When tetragonal InGe (space group P4/mmm) is calculated with HISS, the calculated band gap Eg is 0.0 eV. When RuCo2Ni2 (space group R-3m) (+0.8% biaxial strain in the (0001) plane) is calculated with HISS, the calculated band gap Eg is 0.0 eV.